Simulation summary

crystal & symmetry & case & method & remark & result & experiment \\
\hline
Hf₂Zn₂Ga & Cmmm & (110) surface plane, 12.0 Å film & DFT (PBEsol) & - & E_surf 2.2 J m-2 & - \\
Sc₅Ru₄Rh & P4/mmm & (110) surface plane, 6.7 Å film & HSE06 hybrid DFT & - & theoretical band gap 0.0 eV & - \\
HgMoIr₂ & P4/mmm & - & r2SCAN meta-GGA & - & bulk modulus B 226 GPa & - \\
Cs₄SnPb₃Br₁₂ & I4/m & - & DFT (PBEsol) & - & directionally averaged hole effective mass (harmonic mean) 0.167 m_e; formation energy referenced to the P4/mbm phases of CsPbBr₃ and CsSnBr₃ 0.958 meV atom⁻¹ & - \\
RuAgO₃ & Pmmm & neutral V_Ag center, 30-atom cell & HSE06 hybrid DFT & - & DOS within ~0.4 eV of EF 0.262 states/eV per atom & - \\
TiAu₂ & I4/mmm & Sn_Ti center, 11.1% Sn & DFT (PBEsol) & - & DOS within ~0.4 eV of EF 0.695 states/eV per atom; spin polarization ratio near the Fermi energy 16.15 %; net magnetic moment of the simulation cell (spin only) 2.09 μ_B; maximum spin magnetic moment on a single atom 0.247 μ_B & - \\
MgPb2SnS4 & P-1 & - & HSE06 hybrid DFT & - & theoretical largest energy gap near the Fermi level 0.869 eV; theoretical electronic gap between occupied and empty levels 0.869 eV & - \\
LaRh₂Si₂ & I4/mmm & (100) surface plane, 8.2 Å film & HSE06 hybrid DFT & - & work function φ 4.1 eV & - \\
LuHCl & R-3m & two-dimensional structure, 1 layer & HSE06+D3(BJ) & doubtful & work function φ 2.8 eV & - \\
Ta2NiPd3Au2 & C222 & - & SevenNet-0 (machine-learned potential) & - & bulk modulus B 210 GPa & - \\
Zr₄NiP & P4/mcc & - & DFT (PBEsol) & - & DOS within ~0.4 eV of EF 0.919 states/eV per atom & - \\
RuNbO₄ & P-42₁m & (001) surface plane, 11.5 Å film & HISS & doubtful & E_vac − E_CBM 4.7 eV & - \\
Mn₅Ir & P-62m & (10-10) surface plane, 7.6 Å film & DFT (PBEsol) & - & E_surf 3.6 J m-2 & - \\
Cu₄SiGeSe₆ & Cm & - & vdW-DF-cx & doubtful: it includes the strain energy of another functional's geometry & formation energy from the elements -0.1 eV/atom & - \\
MgMoPd₆ & P4/mmm & Li_Pd center (next to 4 Mo and 8 Pd), 1 in 24 & DFT (PBEsol) & - & substitution energy E_sub 0.3 eV & - \\
SrGe2I3Br3 & Cm & - & DFT-LDA & - & directionally averaged hole effective mass (harmonic mean) 1.015 m_e & - \\
ZrTiPd₂Cu₂Al₂ & P-4m2 & neutral Cu_Pd center, 32-atom cell, from the pure elements & optPBE-vdW & doubtful: it includes the strain energy of another functional's geometry & ΔEf 0.8 eV & - \\
Mg2ZrPt3 & P-3m1 & - & r2SCAN+SOC & - & DOS within ~0.4 eV of EF 0.464 states/eV per atom & - \\
PdSn & P63/mmc & - & HISS & - & theoretical band gap 0.0 eV & PdSn (B31, Pnma): band gap 0 eV (a metal, no gap) \\
K2NiF4-type C2S & I4/mmm & Ru_Ca center, 1 in 10 & HSE06 hybrid DFT & - & theoretical largest energy gap near the Fermi level 2.929 eV; theoretical electronic gap between occupied and empty levels 2.929 eV; net magnetic moment of the simulation cell (spin only) 4 μ_B; maximum spin magnetic moment on a single atom 3.320 μ_B & - \\
Sc4FeRh3 & I4/mmm & neutral Rh vacancy (site 1 of 2), 32-atom cell, from the pure elements & r2SCAN+SOC & - & ΔEf 3.2 eV & - \\
TaNb₂Mo₃ & Cmmm & - & PET-OMat-S (machine-learned potential) & without LO-TO splitting & maximum zone-center phonon frequency (no LO-TO splitting) 228 cm⁻¹ & - \\
Sr2Ag2TeSBr2 & Imma & - & BEEF-vdW & - & directionally averaged hole effective mass (harmonic mean) 0.665 m_e & - \\
YTOS & I4/mmm & (101) surface plane, 7.4 Å film & r2SCAN meta-GGA & - & E_vac − E_VBM 5.2 eV & - \\
Zr₂V₃Ir & P6₃/mmc & (10-10) surface plane, 4.4 Å film & r2SCAN+SOC & - & DOS within ~0.2 eV of EF 1.296 states/eV per atom & - \\
Y₈Sb₃Te₄S & R-3m & - & r2SCAN+rVV10 & - & DOS within ~0.4 eV of EF 0.405 states/eV per atom & - \\
Pt₂Cu & Cmcm & - & WC & - & DOS within ~0.2 eV of EF 0.981 states/eV per atom & - \\
YAlC & Cmcm & - & PET-OMAD-S (machine-learned potential) & - & average volume per atom 16 Å^3/atom & - \\
LaPtPdAl₂ & P4/nmm & - & r2SCAN meta-GGA & - & lattice parameter a 4.419 Å; c lattice constant 10.03 Å; mass density 8.380 g/cc; average nearest-neighbor distance 2.681 Å; shortest interatomic distance 2.490 Å & - \\
MgLa₂O₄ & Cmce & - & rev-vdW-DF2 & - & theoretical largest energy gap near the Fermi level 3.184 eV; theoretical electronic gap between occupied and empty levels 3.184 eV & - \\
ZrSiP₂ & Pm & - & HSE06 hybrid DFT & - & formation energy from the elements -0.9 eV/atom & - \\
Cu₆InSi & Pmm2 & neutral V_Cu center (site 1 of 4), 32-atom cell, from the pure elements & DFT (PBEsol) & - & ΔEf 0.8 eV & - \\